Na4Li2MnBrCl7 (Pmm2), far pair; GGA-PBE; shortest distance between the two Br atoms 6.752 Å